BaTiO3 perovskite (1 Ba_Ti + 1 O vacancy per 8 f.u.), lowest-energy configuration found, zero stress | HSE06 on r²SCAN+rVV10 geometries (remark: not checked against measurements) | energy relative to 0.875 perovskite BaTiO3 + 0.25 rock-salt BaO 130.0 meV per formula unit
aqueous cleavage of the Si-Si bond of Si(OH)-Si at a corner of a ten-atom cage cut from silicon and capped with H, as on a (111) face (a cluster model of silicon) by HF, 1 M etchant, 3 more waters treated explicitly, associative channel | PBE0-D3(BJ)/SMD//B3LYP-D4 (remark: this method missed its lab check; in ωB97M-V/SMD it lies below a neighboring minimum, so is no barrier from that side) | Gibbs free energy of the first transition state (Si-F bond formation and 2 H transfers) relative to the separated reactants at 25 °C 61.7 kJ/mol
bare W(110), ordered monolayer of the carboxylic acid C11H5F17O2 (R-COOH → RCOO* + ½ H2, R = 1H,1H,2H,2H-perfluorodecyl), 3.54 molecules per nm², 1 per cell | rev-vdW-DF2 (remark: this kind of calculation missed its lab check; such tilts were far too large; a carboxylate has bent over, and binds through its carbon too) | angle between the chain axis and the surface normal 16 degrees
isolated Ca⁰–Pd⁰ atom pair, lowest-energy state found, zero impact parameter, as a function of c.m. collision energy | scalar-relativistic CCSD(T) (remark: not checked against measurements) | turning-point distance for a collision energy of 1000 eV 0.587 angstrom | turning-point distance for a collision energy of 3000 eV 0.4007 angstrom
heavily Bi-doped 4H-SiC (P6_3mc) with 6.25% substitution on the Si sublattice (3.0×10²¹ cm⁻³), neutral impurity under periodic boundary conditions, cubic-like (k) site surrounded by 4 C, site-symmetry group 3m, cell held at the undoped r2SCAN lattice, without spin-orbit coupling | HSE06 on r²SCAN geometries (remark: this method missed its lab check; another form is close in energy, and other methods may prefer it) | computed Eg(charged) − Eg(neutral) for the undoped host with as many extra electrons in jellium -0.092 eV | conductivity effective mass of the undoped host with an equal electron concentration in jellium 0.482 m0 | Drude plasma frequency of the pristine host with the same electron concentration and a uniform compensating background 2.94 eV
reaction Ti(N(CH3)2)2Cl2(g) + 11/3 Al(C2H5)3(g) → Al3Ti(s) + 2/3 AlCl3(g) + 2 CH3NCH2(g) + 11 C2H4(g) + 13/2 H2(g) | ωB97M-V with measured sublimation enthalpies and rev-vdW-DF2's formation energy of the solid (remark: this method missed its lab check) | ΔH(298 K) of reaction 10.63 eV
InP (F-43m) with 6.25% of the P atoms replaced by S (1.2×10²¹ cm⁻³), neutral dopants in a periodic supercell, lattice constants fixed at the undoped r2SCAN+rVV10 values, without SOC | HSE06 on r²SCAN geometries (remark: not checked against measurements) | energy shift of the top of the valence band on doping, with the cores of the host atoms lined up -0.115 eV | valence-band-edge spectral weight after doping 96 % | S character of the VBM 2.4 % | ΔE_CBM (doped minus undoped, host cores aligned) -0.218 eV | remaining spectral weight at the bottom of the conduction band 96 % | sulfur character of the conduction band edge 3.5 %
overall reaction W(C6H6)2 (g) + 2SiHCl3 (g) + 2H2 (g) → WSi2 (s) + 2C6H6 (g) + 6HCl (g) | optB88-vdW//rev-vdW-DF2 (remark: this method missed its lab check, putting depositions too far uphill) | electronic contribution to the reaction energy 1.43 eV | reaction free energy at 200 °C with each gas at 1 bar -0.60 eV | reaction free energy at 300 °C with each gas at 1 bar -1.02 eV | reaction free energy at 400 °C with each gas at 1 bar -1.44 eV